amorphous InGaZnO4, O atom (bonded to 2 In and 2 Ga; 2.99 Å from the defect) at an O vacancy holding two H (charge +2; as one H on metal and a hydroxyl; the missing O was bonded to 3 In and 1 Zn; nearest metals In at 2.0 Å, In at 2.3 Å, In at 2.4 Å, Zn at 2.4 Å and Zn at 3.0 Å) by LAK on r²SCAN geometries (remark: such values missed their lab check; a learned potential made the glass; the sign means little, as η is near 1) => ¹⁷O quadrupolar coupling constant C_Q 1.85 MHz